With DFT-HSE06, we obtain for interstitial In near the interface in model 2 of a-SiO2 on a-InGaZnO4 (3.7 Å from interface 2 in a-SiO2, bonded to 4 O for q = +3 and to 1 O for q = +1) (remark: one site in one model; shallow levels aren't counted; includes a wider rearrangement of the stack) a stable charge state across the a-InGaZnO4 band gap of 3 e.
With DFT-HSE06, we obtain for defect complex of W_Ga and F near the interface of amorphous HfO2 on amorphous InGaZnO4 (a-InGaZnO4 side of interface 1, d = 2.8 Å) (remark: one site in one model; shallow levels aren't counted; its depth differs with its charge) a stable charge state across the a-InGaZnO4 band gap of 2 e.
Calculations on defect complex of C_O and H near the interface of amorphous Al2O3 on amorphous InGaZnO4 (a-InGaZnO4 side of interface 1, d = 2.8 Å) with HISS (remark: one site in one model; shallow levels aren't counted; the passivant doesn't stay bonded at the defect; includes a wider rearrangement of the stack; its depth differs with its charge) yield a stable charge state across the a-InGaZnO4 band gap of 7 e.